First-principles data

r2SCAN gives triclinic CuAg$_3$Nb$_4$O$_{12}$ (P1, triclinic) a formation energy referenced to the P21/c phases of CuNbO$_3$ and AgNbO$_3$ of 18.96 meV per atom.